DFT results

MnFe$_2$PtNi$_{12}$ (I4/mmm) by DFT-HSE06 -> maximum spin magnetic moment on a single atom 4.004 μB
CoRhF$_6$ (R$\bar{3}$), (11$\bar{2}$0) surface, 12.4 Å slab by HISS -> maximum spin magnetic moment on a single atom 3.380 μB
MgRhF$_6$ (R$\bar{3}$) by r²SCAN+D3(BJ) -> maximum spin magnetic moment on a single atom 0.636 μB
VSn2PtS8 (Cm), sheet, 2 layers by r²SCAN+D3(BJ) -> maximum spin magnetic moment on a single atom 1.162 μB
Cr$_2$InSe$_4$ (I4$_1$/amd) by DFT-HSE06 -> maximum spin magnetic moment on a single atom 3.408 μB
La2ZnCrO6 (R-3), (11-20) surface, 5.5 Å film by DFT-HSE06 (remark: doubtful: the result may have an error that comes from the set-up or the analysis) -> maximum spin magnetic moment on a single atom 1.689 μB
CsYMnBr$_6$ (P312), (11$\bar{2}$0) surface, 7.0 Å slab by DFT-HSE06 -> maximum spin magnetic moment on a single atom 4.552 μB
CsEuS2 (R-3m), (11-20) surface, 4.1 Å film by DFT-PBEsol -> maximum spin magnetic moment on a single atom 6.242 μB
LiAgPbMnCl$_6$ (R3) by PBEsol+SOC -> maximum spin magnetic moment on a single atom 4.422 μB, largest magnitude of the atomic orbital moment μ$_L$ 0.005 μB
Fr$_3$FeF$_6$ (Fm$\bar{3}$m), (110) surface, 6.8 Å slab by r²SCAN+rVV10 -> maximum spin magnetic moment on a single atom 4.133 μB
Ba2UCoO6 (Fm-3m) by DFT-PBEsol -> maximum spin magnetic moment on a single atom 2.406 μB
NaRuBi$_2$O$_6$ (P2$_1$/c), (001) surface, 8.0 Å slab by DFT-r2SCAN (remark: not the ground state) -> maximum spin magnetic moment on a single atom 1.579 μB
Mo3VSeTe7 (P3m1) by BEEF-vdW -> maximum spin magnetic moment on a single atom 1.021 μB
Cs$_2$LiCrI$_6$ (P$\bar{3}$m1), selenium on the iodine site (Se$_{I}$), site fraction 1/18 by DD-r²SCANH -> maximum spin magnetic moment on a single atom 3.355 μB
Co$_2$P$_2$O$_7$ (cobalt pyrophosphate) (P2$_1$/c) by DFT-r2SCAN (remark: not the ground state) -> maximum spin magnetic moment on a single atom 2.656 μB
NaReF$_6$ (Fm$\bar{3}$m), (001) surface, 12.6 Å slab by DFT-HSE06 -> maximum spin magnetic moment on a single atom 1.139 μB